We ran r2SCAN on the (001) surface of θ-Al2O3 (C2/m) (ending in O over Al, from the bulk band edges) and found that its EA is 2.82 eV. As measured, Al2O3 (phase not stated) has an electron affinity of 1 eV. When an AgAsS(010) slab (Pnma) (terminated by half a plane of AgAsS over AgAsS, from the bulk band edges) is calculated with r2SCAN, the EA is 4.59 eV.